Computed values

1. ZnIr2Sc4 [R-3m]: r2SCAN (remark: metallic, and in good metals electrons carry most of the heat) B/G ratio 3.35, longitudinal sound velocity 4.58 km/s, transverse wave speed cT 2.12 km/s, mean sound velocity vm 2.38 km/s, T_Debye 266 K, theoretical minimum κL 0.69 W/m·K
2. CrPd3S4 [P-43m]: r2SCAN shortest Cr–S bond length 2.18 Å, shortest Pd–S bond length 2.35 Å
3. Sn2MgCa2 [P4/mbm]: r2SCAN Sn–Sn nearest-neighbor distance 2.92 Å, shortest Mg–Sn bond length 3.01 Å, shortest Ca–Sn bond length 3.23 Å
4. InPd14Cr [P4/mmm]: r2SCAN Cr-3d N(EF) per eV per Cr atom 1.90, Pd-4d N(EF) per eV per Pd atom 1.23, In-5s N(EF) per eV per In atom 0.071, In-5p N(EF) per eV per In atom 0.17
5. IrRh6Fe [P4/mmm]: r2SCAN shortest Fe–Rh bond length 2.68 Å, shortest Rh–Ir bond length 2.68 Å, Rh–Rh nearest-neighbor distance 2.68 Å
6. TaPtSi [P-62m]: r2SCAN Ta-5d N(EF) per eV per Ta atom 1.10, Pt-5d N(EF) per eV per Pt atom 0.23, Si-3p N(EF) per eV per Si atom 0.066
7. RhCuLa2O6 [R-3]: r2SCAN shifted to the HSE06 gap refractive index in the long-wavelength limit 3.99, high-frequency dielectric constant 15.9, index of refraction at 589 nm 0.50, long-wavelength Δn 0.144, optical birefringence at 589 nm 0.103, E_onset (direct absorption, α = 1/μm) 1.08 eV
8. RhNi4La [Cmmm]: r2SCAN hyperbolic bandwidth 0.00 eV, mean imaginary part of the interband dielectric function from 800 to 2500 nm 43
9. Ga3Ag6La2 [P-62m]: r2SCAN ħω_p (intraband, unscreened) 3.60 eV, lowest of the three principal unscreened plasma energies 3.35 eV, lowest plasmon frequency 10.74 eV, plasmonic FOM (−Re ε/Im ε) at 633 nm 0.83, solar absorptance αs (opaque) 35 %, T_vis of a 10 nm film 34 %
10. Rb3Cd4F12 [Im-3m]: r2SCAN reflectivity at 450 nm 2 %, reflectivity at 550 nm 1 %, reflectivity at 633 nm 0.0 %, reflectivity at 650 nm 0.0 %
11. RuTb2Ge2 [C2/m]: r2SCAN mean Bader basin volume V_Bader of Tb 18.2 Å^3, mean Bader basin volume V_Bader of Ru 21.6 Å^3, mean Bader basin volume V_Bader of Ge 22.8 Å^3
12. Sn6Rh7Hf4 [Im-3m]: r2SCAN reflectivity at 450 nm 50 %, reflectivity at 550 nm 55 %, reflectivity at 633 nm 55 %, reflectivity at 650 nm 54 %
13. Nb4TiSr3O15 [Pc]: r2SCAN ΔEf -3.16 eV per atom
14. RbKPdH2 [I4mm]: r2SCAN rubidium 4p occupation number per atom 6.0, mean energy of the filled rubidium 4p states measured from the valence band edge -11.74 eV, potassium 3p occupation number per atom 6.0, mean energy of the filled potassium 3p states measured from the valence band edge -14.66 eV, palladium 4d occupation number per atom 9.6, mean energy of the filled palladium 4d states measured from the valence band edge -1.24 eV
15. Zr6AuIn [Pm-3]: r2SCAN interband contribution to ε2 at 0.5 eV 70, interband contribution to ε2 at 0.75 eV 77, interband contribution to ε2 at 1 eV 55, interband contribution to ε2 at 1.25 eV 47, interband contribution to ε2 at 1.5 eV 44, interband contribution to ε2 at 2 eV 21
16. CrS2IO8 [C2/m]: r2SCAN+U shifted to the HSE06 gap principal index of refraction at λ = 589 nm with vibration direction 32° from c 1.70, b-axis refractive index at 589 nm 1.72, refractive index at 589 nm in a direction 44° from the a axis 1.93
17. K2P2O5F2 [C2/c]: r2SCAN principal component of the electric field gradient at the potassium site -1.55 ×10²¹ V/m², quadrupole asymmetry parameter for potassium 0.56, size of the K NMR quadrupolar coupling CQ 2.26 MHz, highest ν_NQR(K) 1.19 MHz, principal component of the electric field gradient at the phosphorus site -8.89 ×10²¹ V/m², quadrupole asymmetry parameter for phosphorus 0.52
18. SnMgY [I4/mmm]: r2SCAN principal component of the electric field gradient at the yttrium site 1.81 ×10²¹ V/m², quadrupole asymmetry parameter for yttrium 0.00, principal component of the electric field gradient at the magnesium site 0.44 ×10²¹ V/m², quadrupole asymmetry parameter for magnesium 0.35, size of the Mg NMR quadrupolar coupling CQ 2.10 MHz, highest ν_NQR(Mg) 0.615 MHz
19. Pd2ErGe [Pnma]: r2SCAN second-order elastic constant C11 181 GPa, second-order elastic constant C12 107 GPa, second-order elastic constant C13 105 GPa, second-order elastic constant C22 225 GPa, second-order elastic constant C23 94.2 GPa, second-order elastic constant C33 176 GPa
20. Ba2Ni3 [P-3m1]: r2SCAN+rVV10 magnetic moment 0.09 μB/atom
21. Np2CeRb2S6 [C2/m]: r2SCAN+rVV10 mean Bader basin volume V_Bader of Rb 28.9 Å^3, mean Bader basin volume V_Bader of Ce 19.3 Å^3, mean Bader basin volume V_Bader of Np 20.7 Å^3, mean Bader basin volume V_Bader of S 33.7 Å^3
22. SnHg2F6 [P-1]: r2SCAN+SOC spin-orbit-induced spin splitting in the valence band 0.00 meV, coefficient α of the SOC-induced valence-band spin splitting 0.00 eV Å, SOC-induced conduction-band spin splitting 0.00 meV, CB spin-splitting coefficient α 0.00 eV Å
23. SrLaON [P4/mmm]: r2SCAN B/G ratio 1.69, longitudinal sound velocity 5.82 km/s, transverse wave speed cT 3.35 km/s, mean sound velocity vm 3.72 km/s, T_Debye 422 K, theoretical minimum κL 1.0 W/m·K
24. NbMnGe [Pnma]: r2SCAN second-order elastic constant C11 264 GPa, second-order elastic constant C12 117 GPa, second-order elastic constant C13 64.5 GPa, second-order elastic constant C22 205 GPa, second-order elastic constant C23 86.5 GPa, second-order elastic constant C33 258 GPa